| Crystal | Space group | Theory | r2SCAN mean effective mass m* of the heavier carrier type [m0] |
|---|---|---|---|
| Li₅CdO₃ | P2/c | a calculation of effective masses (r2SCAN on HSE06's structure, without spin-orbit coupling) | 1.14 |